Computed values

Crystal  Symmetry  Functional  Real part of the relative permittivity at 633 nm  Imaginary relative permittivity (2nk) at 633 nm
RhPt2Ag  P4/mmm  DFT-r2SCAN  -17  25
intermetallic ZrNb2Pd9  I4/mmm, tetragonal  DFT-r2SCAN  15  28
intermetallic Zr3Ti4  P63/m, hexagonal  DFT-r2SCAN  -2.2  29
vanadium copper nitride V3Cu2N  P4132, cubic  DFT-r2SCAN  -1.3  30
niobium platinum silicide NbPtSi  P-62m, hexagonal  DFT-r2SCAN  9.9  19
ordered Mg2.5Zn0.5Cu2  P4/mmm, tetragonal  DFT-r2SCAN  -28  18
calcium gallium silicide Ca3Ga3Si  C2/m, monoclinic  DFT-r2SCAN  1.7  16
silver palladium tin selenide AgPdSnSe4  Imma, orthorhombic  DFT-r2SCAN  4.3  9.7
intermetallic SrLaCu10  Pmmm, orthorhombic  DFT-r2SCAN  -7.6  8.9
intermetallic SrYBi2  R-3m, rhombohedral  r²SCAN+rVV10  2.1  8.1
manganese zinc carbide Mn2ZnC  R3m, rhombohedral  DFT-r2SCAN  0.78  19
intermetallic NiIn2  Fm-3m, cubic  DFT-r2SCAN  -1.2  12
hafnium gallium nitride Hf2GaN  P63/mmc, hexagonal  DFT-r2SCAN  4.5  20
Y8Ge3SbTe4  R-3m, rhombohedral  r²SCAN+rVV10  7.5  12
zirconium niobium molybdenum carbide Zr2NbMoC4  R3m, rhombohedral  DFT-r2SCAN  -0.41  13
intermetallic Ti2IrAl3  P63/mmc, hexagonal  DFT-r2SCAN  -1.6  26
intermetallic BaPd2Sn  Pmmn, orthorhombic  DFT-r2SCAN  -3.7  14
zirconium ruthenium boride Zr2RuB6  Pbam, orthorhombic  DFT-r2SCAN  3.2  17
intermetallic ZrTaCo  Fddd, orthorhombic  DFT-r2SCAN  -5.6  24
intermetallic Y2PdAl  P4/mmm, tetragonal  DFT-r2SCAN  -0.70  14
ordered Ga0.375Al0.625  Cmmm, orthorhombic  DFT-r2SCAN  -64  24
Sn5PSe4  I4/mmm  r²SCAN+rVV10  15  41
intermetallic Ta2Ni5  Ibam, orthorhombic  DFT-r2SCAN  2.8  32
UHO  F-43m, cubic  DFT-r2SCAN  2.0  4.0